{"formula": "ScZr2Co(0 1 2) surface", "sg": "Pnma", "case": "treated as non-magnetic", "xc": "r2SCAN meta-GGA", "E_surf [J m⁻²]": 1.68}